I41/amd WB(001) on P4/mmm TiAl(001) | r2SCAN+rVV10 | work of interfacial separation 5.73 J m-2 | shortest distance across the interface 2.14 Å | CPD -0.06 eV
X2 oxyorthosilicate-type Y2SiO5(−111) covered by Co(0001) | r2SCAN+rVV10 (remark: this method failed a lab check: a work of adhesion's change between two substrates) | work of separation (WoS) 1.21 J m-2 | work of adhesion (capped at twice the metal surface energy) 1.21 J m-2 | contact angle (CA) 122 °
tetragonal TaAs(101) with an orthorhombic Ga(111) overlayer | r2SCAN+rVV10 | work of interfacial separation 2.41 J m-2 | shortest distance across the interface 2.44 Å | CPD -0.31 eV
Si-ended W5Si3-type W5Si3(110) covered by Ru(0001) | r2SCAN+rVV10 (remark: this method failed its lab check) | work of separation (WoS) 4.56 J m-2 | work of adhesion (capped at twice the metal surface energy) 4.56 J m-2 | contact angle (CA) 66 °